Simulation summary

Calculations on the tetragonal Ti$_{3}$NbN$_{4}$ (100) surface (space group I4/mmm) (6.4 Å thin film) with PBE yield a DOS near E$_{F}$ (about ±0.2 eV) of 0.445 states/eV per atom.